Calculated properties

formula; space group; method; cell length a [Å]; b-axis length [Å]; c-axis lattice parameter [Å]
KNaCuAs; P2_1/m; DFT (r2SCAN); 5.655; 5.391; 6.557
ordered In0.75Al0.25As0.5Sb0.5; Cm; DFT (r2SCAN); 28.83; 4.412; 7.636